First-principles data

Ge-centred dangling bond with Si₂Ge back-bonds near the SiO2/Si0.5Ge0.5(001) interface with Si0.5Ge0.5 at its own relaxed lattice constant, 1.4 Å into the Si0.5Ge0.5 from interface 1, total charge 0, reaction: Ge-Cl + H2O → Ge-OH + HCl by HISS + transition-state theory with a kT/h prefactor (remark: one path at one site in one model; more than one step, with one saddle converged; not checked against measurements) => log₁₀ of the forward reaction rate (s⁻¹) including zero-point energy at 125 °C 3.6, log₁₀ of the forward reaction rate (s⁻¹) including zero-point energy at 400 °C 7.6
6-coordinate surface site on α-AlF3(01-12), reaction Al* + 3 F* + H2(g) → Al vacancy + AlHF2(g) + HF(g) at a top Al atom (originally bonded to 6 F), surface area of 1.92 nm² per cell by RPBE//r2SCAN+rVV10 (remark: r2SCAN+rVV10 missed its lab check on which materials etch) => net reaction energy per atom removed 4.75 eV
a Ga vacancy near the interface of pseudomorphic In0.5Ga0.5As on InP(001), 2.3 Å into the In0.5Ga0.5As from interface 1, at a site bonded to 4 As by HISS (remark: one site in one model; the same calculation in HSE06 missed its lab check) => thermodynamic charge transition level ε(-2/-3) referenced to the In0.5Ga0.5As valence band maximum 0.71 eV
rutile TiO2 with 1 La for Ti and 1 interstitial Li in 16 formula units, lowest arrangement found, stress-free, space group P1 by r2SCAN+rVV10 (remark: not checked against measurements; the rutile cell is partly reconstructed; the rutile cell can't hold a distortion that may lower it) => average Ti bond length 1.947 Å, shortest nearest-neighbour bond length at Ti sites 1.800 Å, ECN of Ti 5.5, largest deviation of Ti from its ideal lattice site 0.28 Å, average La bond length 2.318 Å, shortest nearest-neighbour bond length at La sites 2.238 Å
Si dangling bond (backed by two N and one O) with the Si replaced by As, near the Si4O5N2/Si(001) interface, at a depth of 4.1 Å in amorphous Si4O5N2 from interface 1 by HISS (remark: one site in one model; the same calculation in HSE06 missed its lab check) => 0/-1 CTL with respect to the VBM of Si 1.30 eV
α-cristobalite SiO2(101) with 4.9 F per nm², ligand transfer F* + HCOOH → HCOO* + HF, which hands HCOO to a top Si atom (originally bonded to 3 O and 1 F), 1.63 nm² cell by transition-state theory on HSE06-D3(BJ)//r2SCAN+rVV10 (remark: r2SCAN+rVV10 missed its lab check on barriers; the products lie above the transition state) => common logarithm of the reaction frequency per free site in s⁻¹ at 150 °C, gas supplied at 1 Torr -5.0, common logarithm of the reaction frequency per free site in s⁻¹ at 250 °C, gas supplied at 1 Torr -3.9, common logarithm of the reaction frequency per free site in s⁻¹ at 350 °C, gas supplied at 1 Torr -3.2, log10(k/s⁻¹) from the adsorbed state at 150 °C 1.6, log10(k/s⁻¹) from the adsorbed state at 250 °C 3.4, log10(k/s⁻¹) from the adsorbed state at 350 °C 4.6
Ni3Si (nickel silicide) in Pm-3m, no. 221, vacancy-mediated Os diffusion, substitutional on the Ni site, paired with V_Ni by r²SCAN (remark: not checked against measurements; activation energies built on it missed their lab check) => migration energy for three-dimensional diffusion 1.51 eV, highest transition-state energy among the impurity hops, referenced to the ground-state impurity–vacancy complex 1.51 eV
aqueous Sn-O scission with HCl as the etching species (Sn(OH)F2-OSn(OH)3 cluster for SnO2), 3 additional explicit water molecules, 1 M preassociated etchant, incoming ligand binds to the metal first by ωB97M-V/SMD//B3LYP-D4 (remark: this method missed its lab check; includes the metal's uptake of water; the metal may hold too few waters; forms with a further bridge, which can be much lower, were left out) => electronic energy change on forming the reactant complex from the isolated reactants -196.3 kJ mol⁻¹, electronic energy of the Sn–Cl bond-forming first transition state with respect to the separated reactants -180.4 kJ mol⁻¹, electronic energy of the intermediate (bond intact, new non-water ligand on the metal) relative to separated reactants -253.0 kJ mol⁻¹, electronic energy of the second transition state (Sn–O bond breaking) with respect to the isolated reactants -196.0 kJ mol⁻¹, ΔEel(separated reactants → product complex) -218.7 kJ mol⁻¹
reaction Zr(CH3)* + H* → Zr* + CH4* on Al-terminated D023-ZrAl3(110) by RPBE//rev-vdW-DF2 (remark: the saddle is only one stage's, and another may be higher; a lower minimum lies just before the saddle; DFT didn't follow the whole path) => activation barrier from reactants adsorbed at infinite separation 0.55 eV
slab of Ge(111) whose top-layer atoms are each capped with one H, etch step (*Ge)Si(OH)3 + H2O(g) → *GeH + Si(OH)4(g) (H2O breaking the last Si-Ge back bond), simulation cell of 1.25 nm² by r2SCAN+rVV10 => Δμ⊥ per cell (initial surface → TS, outward positive) 0.28 e Å, Hirshfeld atomic charge q(Ge) of the reacting atom at the TS -0.10 e, Hirshfeld atomic charge q(Si) of the reacting atom at the TS 0.54 e, Hirshfeld atomic charge q(O) of the reacting atom at the TS -0.11 e, Hirshfeld atomic charge q(H) of the reacting atom at the TS 0.15 e, dipole moment change Δμz per cell (z pointing out of the surface, after minus before the step, any volatile product removed) -0.08 e Å
aqueous-phase rupture of the Si–O linkage in Si(OSiH3)(OH)F-OSiH3, a cluster mimicking SiO2, by a pair of HF molecules, 1 M pre-complexed etchant, +3 explicit H2O, associative route by ωB97M-V/SMD//B3LYP-D4 (remark: this method missed its lab check; the change with temperature is unreliable) => Gibbs energy of activation at 80 °C taken as the largest increase from the reactants or any preceding minimum 59.2 kJ mol⁻¹, per-bond log10 TST rate (rate in s⁻¹) for 1 M preassociated etchant at T = 80 °C 4.1
polar orthorhombic (Pca21) HfO2 with Se on 1.56% of the anion sites, stress-free, Hf32O63Se cell, single domain, axis 1 the long one and 3 along the polarization as counted from fluorite by GGA-PBEsol (remark: not checked against measurements) => piezoelectric tensor element e33 -1.37 C m⁻², piezoelectric tensor element e31 -1.53 C m⁻², piezoelectric tensor element e32 -1.43 C m⁻², piezoelectric tensor element e15 -0.24 C m⁻², piezoelectric tensor element e24 0.71 C m⁻²
amorphous In-Ga-Zn oxide (In:Ga:Zn = 1:1:4), O atom (bonded to 1 In, 2 Ga and 1 Zn at 1.91 to 2.28 Å), defect-free, quenched sample 6 by LAK on r2SCAN geometries (remark: such values missed their lab check; a learned potential made the glass) => oxygen-17 quadrupolar coupling C_Q 2.28 MHz
In-Zn-O in the amorphous phase (In:Zn at. ratio 1:5), 14 non-hydroxyl O atoms (those within 4 Å of the defect) at interstitial H (charge +1; as a hydroxyl; nearest metals Zn at 2.3 Å, Zn at 2.4 Å, Zn at 2.6 Å, Zn at 2.7 Å and Zn at 2.8 Å) by r²SCAN (remark: not checked against measurements; a learned potential made the glass; includes a lasting rearrangement of the glass; without the cell's charged background, about 0.2 eV higher per unit of positive charge) => site-averaged initial-state O 1s CLBE shift relative to the same sites without the defect 0.03 eV
clean Pt(111), ordered monolayer of the phosphonic acid C4H11O3P (R-PO(OH)2 → RPO3* + H2, R = butyl), molecules packed at 5 per nm², 1 to a cell by rev-vdW-DF2 (remark: this kind of calculation missed its lab check; such changes were mostly too negative) => work function change upon coating -1.79 eV
aqueous HCl attack on the Sn-O bond joining Sn(OH)3 and OIn(OH)2(H2O) in a cluster model of an In/Ga/Zn/Sn oxide like IGZO or ITO, 3 additional explicit water molecules, 1 M preassociated etchant, incoming ligand binds to the metal first by r2SCAN-D4/SMD//B3LYP-D4 (remark: this method missed its lab check; the change with temperature is unreliable; the metal has fewer neighbors than in many solids, so may react far more easily than its film; the metal may hold too few waters; ωB97M-V's barriers on metals are below measured ones; forms with a further bridge, which can be much lower, were left out) => per-bond log10 TST rate (rate in s⁻¹) for 1 M preassociated etchant at T = 80 °C 5.4
the gas-phase ligand exchange Rh(EtCp)(cod) + AlH3 → RhH(cod) + AlH2(EtCp), cod: 1,5-cyclooctadiene by PBE0-D3(BJ)//ωB97X-D3(BJ) (remark: not checked against measurements) => 298 K reaction enthalpy 116.3 kJ mol⁻¹
aqueous acid–base equilibrium [Ag(CH2N5)(H2O)] ⇌ H⁺ + [Ag(CH2N5)(OH)]⁻, ligand, in any protonation state: 5-aminotetrazolate by ωB97M-V/SMD//B3LYP-D4 with 12 explicit outer waters (remark: this method missed its lab check; the method's mean absolute error on like measurements is 1.6 log units) => pKa (25 °C) 9.8, standard Gibbs energy of reaction (ΔrG°) at 25 °C 56.1 kJ mol⁻¹
near-interfacial O_i defect in an a-HfO2/a-In2O3 stack, distance to interface 2 = 5.0 Å, in a-In2O3, local coordination 2 In + 1 O at q = +2, 3 In at q = -2 by HISS (remark: one site in one model; a metastable level in HSE06; includes a wider rearrangement of the stack; the defect moves or rebonds away from this site; not converged with the cell's size; its depth differs with its charge; the same calculation in HSE06 missed its lab check) => ε(+1/0) − E_VBM, a-In2O3 1.09 eV
(111) CaF2 surface, reaction Ca* + 2 F* + CO(g) → Ca vacancy + CaF2(CO)(g) at a top Ca atom (originally bonded to 7 F), surface area of 1.52 nm² per cell by rev-vdW-DF2//r2SCAN+rVV10 (remark: not checked against measurements) => net reaction energy per atom removed 5.57 eV
GaP:Ge (F-43m, N_Ge = 7.7×10²⁰ cm⁻³, 3.12% of P sites), neutral dopants on a regular lattice, r2SCAN cell of the dopant-free crystal, SOC off by LAK on r2SCAN geometries (remark: not checked against measurements) => Fermi level position below the valence band maximum 0.174 eV, energy difference between the conduction band edge and the Fermi level (Ec − EF) 2.245 eV
Cl_O in amorphous In-Ga-Zn-O (In:Ga:Zn = 1:4:1), charge -1, as a chloride ion, with two electrons trapped near it, with Cl bonded to Ga at 2.25 Å, Zn at 2.55 Å, Ga at 2.58 Å by r²SCAN (remark: a learned potential made the glass; in a larger cell the conduction band may take its electrons) => highest defect-mode frequency in the harmonic, fixed-host approximation 296 cm-1, Bader charge on that Cl atom -0.63 e
baddeleyite-type HfO2, C-Nb pair (C_O–Nb_Hf), charge -2, spin 1/2, on the O site with 4 Hf at a mean 2.20 Å, about C1 symmetry, nucleus: C with 1 Nb at 1.99 Å and 3 Hf at 2.15 to 2.20 Å, part of the defect, 1.99 Å from the atom with the most spin by r2SCAN on HSE06 geometries => integrated spin magnetization in the atom's Voronoi volume -0.002 electrons
Ti2AlC (titanium aluminum carbide) in P63/mmc, no. 194, K replacing Ti by PBEsol on r2SCAN geometries (remark: not checked against measurements) => heat of solution of potassium (references: bulk K and bulk Ti) 6.43 eV